When LaYRh6Ga4 (space group #191) is calculated with WC (remark: doubtful), the density of states within about 0.4 eV of the Fermi energy is 0.542 states/eV per atom. We ran DFT (LDA) on CoNiSi4 (space group R-3m) (-0.8% biaxial strain in the (0001) plane) and found that its density of states within about 0.4 eV of the Fermi energy is 0.198 states/eV per atom. When Ta2Nb5VN8 (space group P3m1) is calculated with DFT-PBEsol, the density of states within about 0.4 eV of the Fermi energy is 0.406 states/eV per atom. When Pd9In2Sn (space group P-3m1) is calculated with LDA (VWN) (remark: doubtful), the density of states within about 0.4 eV of the Fermi energy is 0.597 states/eV per atom.